Computed values

revPBE run on ordered Al0.75Ga0.25N (space group Pm-3m), neutral interstitial O (O_i), pure-element reservoirs, 32-atom supercell (remark: doubtful: it includes the strain energy of another functional's geometry) finished: E_form = 2.77 eV